crystal; space group; case; method; remark; result
Ge6MgRh4; I-42m; (001) surface, 13.6 Å film; optPBE-vdW; -; vacuum work function 5.03 eV
NiO6V2; C2/c; (001) surface, 10.6 Å film; mBEEF; -; magnetization M 0.22 μB per atom
Mo5NbTa2; I4/mmm; Sc_Nb, 1 in 4; HSE06; -; substitution energy 1.58 eV
AsIrTe; Pca21; -; r²SCAN+D3(BJ); -; electron band mass 0.72 m_0
Mn2Fe3PtNi2; Pm; neutral Fe-on-Pt antisite, 32-atom cell; r²SCAN+rVV10; -; "DOS near EF (about ±0.4 eV) 0.652 states/eV per atom; spin polarisation in the vicinity of the Fermi level -52.34 %; total magnetic moment per cell 74.88 μB; highest spin magnetic moment among all atomic sites 3.734 μB"
Bi2KO6Sb; R3; Va_K×, 40-atom cell, from the pure elements; r²SCAN+D3(BJ); -; formation enthalpy 3.67 eV
Ca2SnGeSe4; P2/m; -; LDA; -; "calculated largest energy gap near the Fermi level 0.876 eV; calculated energy gap between occupied and unoccupied states 0.876 eV"
ordered YTe0.5S0.5; R3m; (11-20) surface, 5.9 Å film; r²SCAN+rVV10; -; vacuum work function 3.16 eV
ordered W0.5Mo0.5Si; P4mm; (110) surface, 11.2 Å film; MS-PBEl; -; vacuum work function 4.40 eV
C2N3Zr5; I4/mmm; Va_C×, 50-atom cell; r²SCAN; -; DOS near EF (about ±0.4 eV) 0.255 states/eV per atom
Mo3S4Se4V; Imm2; -; HSE06; -; DOS near EF (about ±0.4 eV) 0.217 states/eV per atom
K3NbO2S2; Fmm2; (110) surface, 6.9 Å film; HISS; -; E_vac − E_VBM 6.22 eV
HfS4Se2Zr2; P-3m1; S_Se×, 36-atom cell, from the pure elements; r²SCAN; doubtful: it includes the strain energy of another functional's geometry; formation enthalpy -0.40 eV
NiPdSrZn; R3m; (11-20) surface, 6.4 Å film; PBEsol; -; vacuum work function 3.69 eV
Hf3Te2; I4/mmm; Ir substituting for Hf (10-fold site), 1 in 15; MS0; doubtful: it includes the strain energy of another functional's geometry; substitution energy 0.11 eV
Mn2ZnC; R-3m; (11-20) surface, 7.0 Å film; PBEsol; -; "DOS near EF (about ±0.2 eV) 0.567 states/eV per atom; spin polarisation in the vicinity of the Fermi level -18.27 %; highest spin magnetic moment among all atomic sites 2.464 μB"
ScIn3AlN5; Imm2; -; HSE12s; -; V/N 14.0 Å3/atom
MoSe4V; Pm; -; TM; doubtful: it includes the strain energy of another functional's geometry; E_form -0.72 eV/atom
TiNiSb; F-43m; (110) surface, 6.2 Å film; PBEsol+DMFT; -; "maximum long-time d-shell magnetic moment in the paramagnetic phase 0.386 μB; largest instantaneous d-shell magnetic moment 1.696 μB; quasiparticle mass enhancement 1/Z 1.385"
AlNi5; Pmmn; (010) surface, 11.1 Å film; HSE06; -; magnetization M 0.51 μB per atom
InN; F-43m; Re substituting for In, 1 in 16; r²SCAN+rVV10; -; substitution energy 2.22 eV
Cu2Fe4Ni5Pt; I4/mmm; -; r²SCAN; -; magnetization M 1.22 μB per atom
AlB2-type B2Cr; -; (10-11) surface, 7.7 Å film; r²SCAN; doubtful: it includes the strain energy of another functional's geometry; E_surf 1.90 J/m2
NiSi2V2; C2/m; (001) surface, 15.2 Å film; PBEsol; -; vacuum work function 4.33 eV